Computed values

With r2SCAN meta-GGA, we obtain for HfSn3O8 in C222, #21 a formation energy of -2.32 eV per atom.